r²SCAN gives hexagonal Ga$_3$Yb [#194] a phonon-limited resistivity at 300 K along the most conductive direction (r2SCAN) of 17.48 uOhm cm, a ρ$_{max}$/ρ$_{min}$ over crystal directions in r2SCAN of 1.52, a phonon-limited electrical resistivity at 77 K from the Ziman formula of 4.45 uOhm cm, a temperature coefficient of resistivity (TCR) due to electron-phonon scattering at 300 K, calculated with r2SCAN of 0.348 % per K, a Drude relaxation time at 300 K (r2SCAN) of 8.6 fs and a Drude plasma frequency calculated with r2SCAN of 5.01 eV.
r²SCAN predicts that orthorhombic TiNa$_6$Si$_2$O$_9$ [#36] has a cell volume per atom of 13 Å³/atom.